When CrCuSe2(11-20) surface [R3m] (thickness t = 3.7 Å) is calculated with r2SCAN, the work function Φ is 5.05 eV. When a (010) film of CoCuSi2 (about 11 Å thick (on the ordered crystal's own axes), with Au for the outermost Cu) is calculated with rev-vdW-DF2, the work function Φ is 4.52 eV. When N at a substitutional site (NC) in a sheet of C (1/32 substitution) is calculated with RPBE (remark: doubtful), the work function Φ is 3.10 eV. We ran BLYP on WCoP(010) surface [Pnma] (thickness t = 3.7 Å) and found that its work function Φ is 3.94 eV. We ran PBEsol on the (10-10) surface of CaGa2 [P63/mmc] (11.5 Å film) (remark: doubtful: the cells may differ in a second way, such as a distortion that only some of them made, so their differences needn't come from the stated change) and found that its work function Φ is 4.29 eV. When the (110) surface of AuInSn [C2/m] (10.7 Å film) is calculated with r2SCAN, the work function Φ is 4.22 eV. When the (100) surface of Ag2CuSn [P21/m] (4.9 Å film) is calculated with PBEsol, the work function Φ is 4.54 eV. We ran PBEsol on a neutral Ge vacancy (VGe) (next to 2 S and 1 Te) in a sheet of Ge4S2SeTe (32-site supercell) and found that its work function Φ is 4.70 eV.